| Crystal | Symmetry | System | Method | Remark | Result |
|---|---|---|---|---|---|
| tetragonal P42/nmc phase of ZrO2 with Ge on 6.25% of the cation sublattice and charge-uncompensated vacancies on 3.12% of the O sublattice | - | unstressed, disorder represented by a single Zr30Ge2O62 quasirandom cell | HSE06 on r2SCAN+rVV10 geometries | not checked against measurements | calculated E_g (counting any defect levels) 3.78 eV |
| α-alumina | - | complex of a carbon atom occupying an oxygen lattice site and a calcium atom occupying an aluminum lattice site, charge +1, C1 symmetry, atom: the defect's C, with 2 O, 2 Al and 1 Ca as neighbours | r²SCAN | - | Einstein frequency along the stiffest axis (all other atoms fixed) 873 cm^-1; middle principal Einstein frequency of the atom with the rest of the lattice held fixed 748 cm^-1; Einstein wavenumber along the softest principal axis (all other atoms fixed) 548 cm^-1 |
| gas-phase dissociative electron attachment e⁻ + Zn(tBu) → Zn + tBu⁻ | - | - | PBE0-D3(BJ)//ωB97X-D3(BJ) | not checked against measurements | 0 K thermochemical threshold energy 0.47 eV |
| the aqueous reaction HF + H14OSi9 (SMILES O[Si]12[SiH2][SiH]3[SiH2][SiH]([SiH2][SiH]1[SiH2]3)[SiH2]2) → H15FOSi9 (SMILES O[Si]1(F)[SiH2][SiH]2[SiH2][SiH]([SiH3])[SiH2][SiH]1[SiH2]2) | - | undissociated molecules at 1 mol/L in pure water, no explicit solvent | ωB97M-V/SMD//B3LYP-D4 | checked against only a few measurements; the continuum hydrates HF too weakly | ΔG_rxn at 25 °C -105.1 kJ mol⁻¹; electronic reaction energy -137.9 kJ mol⁻¹ |
| ordered Hf0.5Zr0.5O2 | Pc | complex of a fluorine atom occupying an oxygen lattice site and hydrogen in an interstitial position, polar orthorhombic phase, Hf and Zr in alternate (001) planes, charge -1, spin 1/2, on the O site with 1 Hf and 2 Zr at a mean 2.11 Å, about C1 symmetry, nucleus: Zr with 6 O at 2.12 to 2.48 Å, 1 F at 2.15 Å and 1 H at 2.16 Å, with the most spin | HSE | hardly checked against measurements for such a metal; this charge is never the stable one; the orbital term is left out, and may be large; the isotropic part lacks core polarization | anisotropic component (A∥ − A_iso)/2 of the ⁹¹Zr hyperfine tensor -11.8 MHz |
| isolated neutral As–Ba atom pair | - | lowest-energy state found, with respect to the isolated atoms | scalar-relativistic Hartree-Fock | not checked against measurements | pair potential V(r) at r = 1.3 Å 73.13 eV; pair potential V(r) at r = 1.4 Å 50.58 eV; pair potential V(r) at r = 1.5 Å 34.97 eV; pair potential V(r) at r = 1.6 Å 24.24 eV; pair potential V(r) at r = 1.8 Å 11.77 eV; pair potential V(r) at r = 2 Å 5.534 eV |
| methylated amorphous SiO2 (a model of SiOCH), with 2.8 Si-CH3 and 1.4 OH per nm² | - | reaction O-H* + SiMe2(nBu)(NMe2) → O-SiMe2(nBu)* + HNMe2 (SiMe2(nBu)(NMe2) = butyl(dimethylamino)dimethylsilane), 1.45 nm² cell | ωB97M-V//r2SCAN+rVV10 | r2SCAN+rVV10 missed its lab check on barriers; one patch of a glass that a learned potential made; the slab may have a lower form | barrier height measured from the adsorbed state 0.50 eV; apparent barrier (transition state vs. separated reactants) -0.56 eV |
| a-InGaZnO4 (cooling rate 3 K/ps) | - | Zn atom (bonded to 4 O; 3.69 Å from the defect) at an O vacancy holding one H (charge +1; as H on metal; the missing O was bonded to 3 In and 1 Zn; nearest metals In at 2.1 Å, In at 2.1 Å, In at 2.5 Å, Zn at 2.7 Å and Ga at 3.1 Å) | r²SCAN | not checked against measurements; a learned potential made the glass; without the cell's charged background, about 0.2 eV higher per unit of positive charge; with the core hole its sign may differ | Zn 1s binding energy shift in the initial-state approximation, relative to the Zn mean in the pristine film 0.28 eV; initial-state chemical shift of the Zn 1s XPS binding energy from the same atom's defect-free value 0.09 eV |